When an O atom (bonded to 3 In; 3.76 Å from the defect) at interstitial H (charge +1; as a hydroxyl; nearest metals In at 2.6 Å, In at 2.7 Å, Zn at 2.9 Å, In at 2.9 Å and In at 3.1 Å) in amorphous 3:1:1 indium-gallium-zinc oxide is calculated with r2SCAN (remark: such values missed their lab check; a learned potential made the glass), the electric quadrupole coupling constant C_Q of the O-17 nucleus is 5.00 MHz and the quadrupole asymmetry parameter η is 0.59. When F_i in a-In-Ga-Zn-O (In:Ga:Zn = 4:1:1) (Fermi energy at E_C, chemical potential set by ½F₂) is calculated with HSE06 (remark: a learned potential made the glass; not checked against measurements), the SD of E_form over sites (charge state -1) is 0.24 eV. We ran ωB97M(2)//PBE0-D3(BJ) on the gas-phase reaction SiH3(OtBu) → SiH3(OH) + Me2C=CH2 (remark: not checked against measurements) and found that its single-step enthalpy barrier at 298 K is 234.9 kJ/mol. We ran LAK + Landauer transport on Sc at the Σ11 (113)[1-10] STGB in fcc Cu (substitutional at Cu site, 3.14 solute atoms/nm²) (remark: the same calculation in r2SCAN missed its lab check on pure metals' clean boundaries; may not be converged) and found that its impurity-induced excess boundary resistance (resistance × area) is 0.331 fΩ m², its specific resistance is 0.398 fΩ m², its mean probability of electron backscattering at the interface is 31.1 % and its Landauer conductance per unit cross-sectional area is 0.7807 ×10¹⁵ S/m².